At the DFT-HSE06 level, Mg4IrPtAl2 (space group P-6m2) ((0001)-plane biaxial strain: +1%) shows a mean density of states in a window of roughly ±0.2 eV centred on EF of 0.352 states/eV per atom and a direction-averaged in-plane stress σip (positive for tension) of 2.313 GPa.
At the DFT-PBEsol level, Nb4Ga2BC (space group P-31m) shows an E_form of -0.6 eV/atom.